First-principles data

With harmonic transition-state theory on RPBE//rev-vdW-DF2, we obtain for the dissociation of adsorbed SiHCl3 into adsorbed SiCl3 and H on the Ta-covered, Si-terminated TaSi2(10-12) surface (17.7 Ta nm⁻²) (simulation cell of 1.53 nm² in the surface plane) (remark: the layer has a lower arrangement that the search missed; the surface itself rearranges; the path may rise further; only an estimate, as no saddle converged; may be too fast, as any rise to the separated fragments isn't counted) a log10 of the probability of reaction per surface impingement from the gas at 300 °C of -8.3.
With harmonic transition-state theory on RPBE//rev-vdW-DF2, we obtain for the decomposition of surface-bound CH3CH2I to surface-bound CH3CHI and H on Ir(111) with 2.9 coadsorbed CH2CHCH2 per nm² (simulation cell of 1.03 nm² in the surface plane) (remark: the layer rearranges into a higher form than its reference, and a lower one may exist; any barrier to entering the layer is left out) a log10 of the reactive sticking coefficient at 300 °C, neglecting site blocking by the layer of -23.0.